Simulation summary

At the HSE06 level, PbSn$_2$ZnSeS$_3$ in Cm shows a formation energy of -0.5 eV per atom.

According to r2SCAN, Fr$_2$MgH$_4$ in I4/mmm has a lowest optical phonon at the zone centre (negative if imaginary) of 47.41 cm⁻¹, a mean electronic relative permittivity of 3.628, a long-wavelength refractive index (mean over directions) of 1.905 and a birefringence (extraordinary less ordinary index) of -0.061.

According to rVV10, BN in Fmm2 (+4.5% shear, axes [100] and [010]) has a calculated band gap of 3.4 eV. In the lab, unstrained BN (hexagonal, P63/mmc) shows a band gap of 6.0 eV.

According to HSE06, Sn$_2$Si in P3m1 (remark: doubtful: it includes the strain energy of another functional's geometry) has a formation energy of 0.1 eV per atom.

According to r²SCAN+SOC, Sr4ZrPb3O12 in P-1 (-0.8% biaxial strain in the (010) plane) has an energy relative to the unstrained cell of 1.343 meV/atom and a mean in-plane stress, positive in tension of -1.875 GPa.

According to PBEsol, PtCo$_4$Pd in P2/m has a longitudinal speed of sound in a polycrystal of 5.629 km/s, a transverse speed of sound in a polycrystal of 3.041 km/s and an elastic Debye temperature of 439.4 K.

At the r2SCAN level, SrAg2 in C2/m shows a lattice constant a of 9.539 Å, a lattice constant b of 7.726 Å, a lattice constant c of 4.817 Å, a density of 6.574 g/cm³, a mean distance to the nearest neighbour of 2.971 Å and a mean distance from Sr to its 16 nearest neighbours of 3.574 Å.

According to LDA, Ti$_2$AuNiAl$_2$ in P$\bar{6}$m2 (remark: doubtful: it includes the strain energy of another functional's geometry) has a formation energy of -0.5 eV per atom.

According to PBEsol, Pd$_2$NiIn$_4$ in R$\bar{3}$m has a bulk modulus of 94 GPa.

At the r2SCAN level, Sc3NiAl5 in P-62m shows a density of states within about 0.2 eV of the Fermi level of 0.324 states/eV per atom.

At the optB88-vdW level, Zr$_3$CuPd$_2$Al$_3$ in P$\bar{6}$2m shows a density of states within about 0.2 eV of the Fermi level of 0.550 states/eV per atom.

According to MACE-MPA-0+D3(BJ) (machine-learned potential), YInCO in P6$_3$mc has a lowest optical phonon at the zone centre (negative if imaginary) of 47.66 cm⁻¹.